Computed values

Calculations on the (110) facet of cubic InN (10.6 Å film) with DFT (PBE) yield a theoretical E_gap of 0.40 eV. Measurements on bulk InN (zincblende, F-43m) find a band gap of 0.61 eV (direct).
Calculations on a neutral vacant arsenic site (next to 4 In) in In2GaAs3 (space group I-4m2) (30-atom cell, from the pure elements) with rev-vdW-DF2 (remark: doubtful: it includes the strain energy of another functional's geometry) yield a formation energy of 1.43 eV.